According to r²SCAN, WMoC (P31m, trigonal) has a shear modulus μ of 164 GPa and an E-modulus of 422 GPa.